DFT results

Ca(Hf)-S(O) in monoclinic HfO2 (charge +1, spin 1/2, on the O site with 3 Hf at a mean 2.08 Å, about C1 symmetry) was studied in DD-PBE0 on HSE06 geometries (remark: this charge is never the stable one), where its net spin on all the Ca atoms equals 0.02 electrons, its net spin on all the Hf atoms equals 0.01 electrons, its net spin on all the O atoms equals 0.49 electrons and its net spin on all the S atoms equals 0.47 electrons.
Within HSE, Ca on Y's site next to N on O's site in cubic Y2O3 [Ia-3] (charge +1, spin 1/2, on the Y site with 6 O at a mean 2.28 Å, about C1 symmetry) is found to have a net spin on all the Ca atoms of 0.02 electrons, a net spin on all the N atoms of 0.71 electrons, a net spin on all the O atoms of 0.25 electrons and a net spin on all the Y atoms of 0.02 electrons.
Within HSE, Ca(i) in Si (charge 0, spin 1, about C3v symmetry) (remark: probably depends on the cell's size) is found to have a net spin on all the Ca atoms of 0.12 electrons and a net spin on all the Si atoms of 1.88 electrons.